First-principles data

Q: What does r2SCAN give for a thin (10-10)-oriented layer of BaCa3Pd (thickness ≈ 14 Å, indices referred to the ordered cell, Sr substituted for the outermost Ba)?
A: The density of states within about 0.2 eV of the Fermi energy is 0.771 states/eV per atom.

Q: What does HSE06 give for a thin (10-10)-oriented layer of GaLa6Sb2 (thickness ≈ 15 Å, indices referred to the ordered cell, Lu substituted for the outermost La)?
A: The density of states within about 0.2 eV of the Fermi energy is 0.991 states/eV per atom.

Task: estimate the MS-PBEl result for an AlTi3Zn(010) slab in #63 (10.3-Å-thick slab).
Answer: density of states within about 0.2 eV of the Fermi energy 1.540 states/eV per atom

Q: What does PBEsol give for a thin (11-20)-oriented layer of Ni2PdPt (around 8 Å in thickness)?
A: The density of states within about 0.2 eV of the Fermi energy is 1.635 states/eV per atom, the spin polarization near EF is -66.26 % and the highest spin magnetic moment among all atomic sites is 0.926 μB.